formula & symmetry & theory & remark & result \\
\hline
Ga2BiSb & I-42d & Boltzmann equation in r²SCAN+rVV10 & without scattering by electrons & ratio of κ$_{L}$ in the most conductive direction to that in the least conductive at 300 K (Boltzmann transport, r²SCAN) 1.16; worst-direction phonon thermal conductivity k$_{ph}$ at 300 K (Boltzmann transport, r2SCAN) 12.26 W m⁻¹ K⁻¹; mean κ$_{lat}$ at T = 300 K obtained by solving the phonon Boltzmann equation with r2SCAN force constants 13.57 W m⁻¹ K⁻¹ \\
(001) Ni$_{2}$Te$_{3}$O$_{8}$ surface & C2/c, No. 15 & r²SCAN+U & - & surface energy γ 0.52 J m⁻² \\